Computed values

[PET-OMat-S (machine-learned potential)] Ni3Sn2Bi2 in C2/m, no. 12, -1.5% biaxial strain in the (001) plane: E_strain = 3.216 meV per atom, mean in-plane normal stress in the tension-positive convention = -1.798 GPa
[PET-OMat-S (machine-learned potential)] NiAl5 in C2/m, no. 12, +1.5% biaxial strain in the (001) plane: E_strain = 2.057 meV per atom, mean in-plane normal stress in the tension-positive convention = 1.443 GPa
[SevenNet-0 (machine-learned potential)] Hf2ZrNbN4 in P2/m, +1.2% biaxial strain in the (001) plane: E_strain = 2.717 meV per atom, mean in-plane normal stress in the tension-positive convention = 3.019 GPa
[DFT (LDA)] SnGeSe2 in Pmn2_1, no. 31, -2.25% biaxial strain in the (010) plane, other dimensions held: E_strain = 9.070 meV per atom, mean in-plane normal stress in the tension-positive convention = -2.777 GPa
[DFT (r2SCAN)] β-tin nitride in P6_3/m, no. 176, -3% biaxial strain in the (0001) plane, other dimensions held (remark: doubtful): E_strain = 28.03 meV per atom
[PET-MAD-S 1.6 (machine-learned potential)] cubic cesium lead fluoride, +0.75% uniaxial strain along [001]: E_strain = 0.330 meV per atom, tension-positive uniaxial stress = 0.621 GPa
[SevenNet-0 (machine-learned potential)] Ni3Cu3Sn2 in Pmm2, no. 25, +2.4% uniaxial strain along [001]: E_strain = 1.719 meV per atom, tension-positive uniaxial stress = 1.642 GPa
[MACE-MPA-0 (machine-learned potential)] TaW2Mo in P2/m, +2.25% biaxial strain in the (001) plane, other dimensions held: E_strain = 33.64 meV per atom, mean in-plane normal stress in the tension-positive convention = 13.47 GPa
[MACE-MPA-0 (machine-learned potential)] CoNiGeSi in Pmc2_1, no. 26, -4.5% uniaxial strain along [100]: E_strain = 5.749 meV per atom, tension-positive uniaxial stress = -3.173 GPa
[PET-OMat-S (machine-learned potential)] AgAl in P-6m2, +0.8% biaxial strain in the (0001) plane: E_strain = 0.797 meV per atom, mean in-plane normal stress in the tension-positive convention = 0.973 GPa
[GFN1-xTB (tight binding)] In4PAs2Sb in R3m, no. 160, -1.5% biaxial strain in the (0001) plane: E_strain = 3.294 meV per atom, mean in-plane normal stress in the tension-positive convention = -1.228 GPa
[SevenNet-0 (machine-learned potential)] Sr2HfSnO6 in I4/m, no. 87, -0.5% biaxial strain in the (001) plane: E_strain = 0.552 meV per atom, mean in-plane normal stress in the tension-positive convention = -1.286 GPa
[DFT (PBEsol)] Si4CGe3 in Amm2, +0.8% uniaxial strain along [010]: E_strain = 0.587 meV per atom, tension-positive uniaxial stress = 1.272 GPa
[EAM (force field)] Mg2Cu in Fddd, +1% uniaxial strain along [010] (remark: doubtful: it relaxed to a cell whose proportions differ from the given one's by over 8%): E_strain = 0.289 meV per atom, tension-positive uniaxial stress = 0.470 GPa
[PET-OMat-S (machine-learned potential)] Fe7Co5Ni2 in P2/m, no. 10, +1% biaxial strain in the (001) plane: E_strain = 1.354 meV per atom, mean in-plane normal stress in the tension-positive convention = 1.978 GPa
[DFT (PBE)] double perovskite MgLa2TiO6, +3% biaxial strain in the (001) plane: E_strain = 16.53 meV per atom, mean in-plane normal stress in the tension-positive convention = 6.982 GPa